Calculated properties

We ran r2SCAN shifted to the HSE06 gap+SOC on Y4Bi2S9 in P-3c1 and found that its calculated onset above band gap is 0.07 eV, its onset of direct absorption at 10 per μm is 2.57 eV, its direct absorption at 589 nm is 0.00 per μm and its efficiency of an ideal solar cell 0.5 μm thick by direct absorption is 17.1 %.

When monoclinic SrFe$_2$Cl$_8$ in C2/c is calculated with r2SCAN+U+rVV10, the field gradient Vzz (Sr) is 3.46 ×10²¹ V/m², the field gradient's asymmetry (Sr) is 0.93, the quadrupole coupling size (Sr) is 25.5 MHz, the highest NQR line (Sr) is 3.94 MHz, the field gradient Vzz (Fe) is -5.66 ×10²¹ V/m² and the field gradient's asymmetry (Fe) is 0.68.

When MgCoZn2 in I4/mmm is calculated with r²SCAN, the states at the Fermi level per eV per atom of its element (Co 3d) is 0.47 and the states at the Fermi level per eV per atom of its element (Zn 3d) is 0.005.

When Ca2Pt2AlSn3 in Cm is calculated with r²SCAN, the absorption of a small sphere in water (400 to 700 nm) is 15 μm²/μm³ and the absorption of a small sphere in water (700 to 1350 nm) is 6.1 μm²/μm³.